crystal; space group; functional; result
P1 Pt1 Rh1; #216; GGA-PBEsol; "volumetric mass density 12.62 g/cm³; density of states at the Fermi energy 0.72 per eV per atom"
double perovskite Ba2YSbO6; -; GGA-PBEsol; volumetric mass density 6.52 g/cm³
K3MgIrH6; P312; r2SCAN meta-GGA; "volumetric mass density 2.07 g/cm³; decomposition energy ΔE_d (compound minus competing phases) 89 meV per atom; cohesion energy 2.65 eV/atom; density of states at the Fermi energy 0.16 per eV per atom"
Al1 F6 Li1 Na2; #146; r2SCAN+rVV10; "volumetric mass density 2.93 g/cm³; decomposition energy ΔE_d (compound minus competing phases) 33 meV per atom; cohesion energy 4.73 eV/atom"
Al1 Co1 Na2 O4; #10; r2SCAN+rVV10; "volumetric mass density 4.40 g/cm³; decomposition energy ΔE_d (compound minus competing phases) 4 meV per atom; cohesion energy 5.03 eV/atom"
W2O5Cl2; C2/m; r2SCAN+D4; "volumetric mass density 5.39 g/cm³; decomposition energy ΔE_d (compound minus competing phases) 16 meV per atom"
Cs4 F24 Sb1 Ta3; #148; r2SCAN meta-GGA; "volumetric mass density 4.47 g/cm³; decomposition energy ΔE_d (compound minus competing phases) 25 meV per atom; cohesion energy 4.90 eV/atom"
Li1 Pt2 Zr1; #194; r2SCAN meta-GGA; "volumetric mass density 12.19 g/cm³; cohesion energy 5.62 eV/atom; density of states at the Fermi energy 0.37 per eV per atom"
Hf3 N1; #167; r2SCAN meta-GGA; "volumetric mass density 13.16 g/cm³; decomposition energy ΔE_d (compound minus competing phases) 23 meV per atom; cohesion energy 7.00 eV/atom; density of states at the Fermi energy 0.66 per eV per atom"
Cu2 Na1 S2; #139; r2SCAN meta-GGA; "volumetric mass density 4.09 g/cm³; decomposition energy ΔE_d (compound minus competing phases) 51 meV per atom; cohesion energy 3.55 eV/atom; density of states at the Fermi energy 0.60 per eV per atom"
B1 Cl2 Zr2; #164; r2SCAN+rVV10; "volumetric mass density 4.56 g/cm³; decomposition energy ΔE_d (compound minus competing phases) -69 meV per atom; cohesion energy 5.84 eV/atom; density of states at the Fermi energy 0.22 per eV per atom"
ordered Hg0.25Cd0.75Se; #12; r2SCAN+rVV10; "volumetric mass density 6.67 g/cm³; cohesion energy 2.45 eV/atom"